At the a mean-field microkinetic model on rev-vdW-DF2 (worse than guessing on published processes) level, thermal atomic layer deposition of Rh on Rh(211) using [RhCl(PF₃)₂]2 and NH₃ (doses: 10 Pa for 2 s then 100 Pa for 10 s, with 5 s purges) (remark: this model missed its lab check; every site acts as a step edge in the model; unlimited, CVD-like growth from an endless supply of gas) shows a net Rh growth per cycle (400 °C) of 32 atoms/nm².